First-principles data

orthorhombic calcium titanate (Pnma), ion: Mn2+, site: Ca | r2SCAN+U, scaled to measurement | r²SCAN+U emission energy E<sub>em</sub> of Mn²⁺ 1.969 eV
scheelite-type calcium molybdate | r2SCAN+U, scaled to measurement | r²SCAN+U emission energy E<sub>em</sub> of Mn²⁺ 2.23 eV
olivine-type CaYGaO<sub>4</sub> (Pnma) | r2SCAN+U, scaled to measurement | r²SCAN+U emission energy E<sub>em</sub> of Mn²⁺ 1.79 eV
orthorhombic magnesium orthogermanate (Pnma) | r2SCAN+U, scaled to measurement | r²SCAN+U emission energy E<sub>em</sub> of Mn²⁺ 1.89 eV
orthorhombic MgAl<sub>2</sub>SiN<sub>4</sub> (Pmn2<sub>1</sub>) | r2SCAN+U, scaled to measurement | r²SCAN+U emission energy E<sub>em</sub> of Mn²⁺ 2.07 eV
tetragonal Ag<sub>2</sub>MgSiS<sub>4</sub> (I-42m) | r2SCAN+U, scaled to measurement | r²SCAN+U emission energy E<sub>em</sub> of Mn²⁺ 2.06 eV
ZnGeTeO6 (P312) | r2SCAN+U, scaled to measurement | r²SCAN+U emission energy E<sub>em</sub> of Mn²⁺ 2.00 eV
trigonal Mg<sub>2</sub>ZnO<sub>3</sub> (P-3m1) | r2SCAN+U, scaled to measurement | r²SCAN+U emission energy E<sub>em</sub> of Mn²⁺ 1.73 eV